[r2SCAN+rVV10] Cs3SbTe4 (space group I-43m, no. 217): formation energy per atom = -0.84 eV/atom
[Boltzmann equation in PET-MAD, on a structure that the potential relaxed and DFT didn't] P2S (space group Imm2, no. 44), temperature: 300: isotropic average of the lattice thermal conductivity κ_l at room temperature from MLP-based BTE calculations = 6.31 W/(m K), lattice thermal conductivity (LTC) along the highest-LTC direction, MLFF-based BTE, 300 K = 9.98 W/(m K), phonon thermal conductivity κ_ph in the direction where it is lowest, from the Boltzmann equation with an ML potential at room temperature = 3.59 W/(m K), lattice thermal conductivity anisotropy ratio κ_max/κ_min at room temperature (BTE, machine-learned potential) = 2.78, κ_L,avg (300 K, isotopically pure, BTE, MLIP) = 6.33 W/(m K), mode-averaged relative phonon linewidth ⟨Γ/ω⟩ (MLFF + BTE, 300 K) = 1.1 %
[r²SCAN] Pd2CaGe2 (space group I4/mmm, no. 139): localized surface plasmon resonance quality factor −ε_1/ε_2 at 633 nm = 0.53, reflectivity R(λ = 633 nm) = 57 %, light transmittance τ_v of a layer of thickness 10 nm under daylight illumination = 47 %
[r2SCAN+rVV10] RuBi4Br2 (space group C2/m): density = 8.28 g/cc, formation energy with respect to competing phases = -19 meV per atom, E_coh = 3.16 eV/atom
[r²SCAN] α-BaZr(PO4)2 (space group C2/m): ω_max(Γ) without LO-TO splitting = 1191 1/cm, position of the strongest Raman peak between 120 and 400 cm⁻¹ = 334 1/cm, Raman scattering efficiency of the strongest peak in the 120–400 cm⁻¹ range = 55.5 10⁻⁹ per cm and steradian, Raman efficiency summed over all non-longitudinal modes between 120 and 400 cm⁻¹ = 113.4 10⁻⁹ per cm and steradian, integrated intensity of the strongest Raman peak between 120 and 400 cm⁻¹ relative to the whole spectrum = 20 %
[r2SCAN+rVV10] AuMgCsTe2 (space group I-4m2, no. 119): formation energy per atom = -0.88 eV/atom
[derived from r2SCAN and from harmonic phonons (PBEsol)] Cr2UO6 (space group P-31m): volumetric heat capacity at 298 K (PBEsol, harmonic approximation) = 2.88 MJ/(m³·K)
[HSE06] WMgPb2O6 (space group R3, no. 146): ion-clamped dielectric constant = 5.32, lowest zone-centre optical mode frequency = 47 1/cm, highest Γ-point phonon frequency including LO–TO splitting = 843 1/cm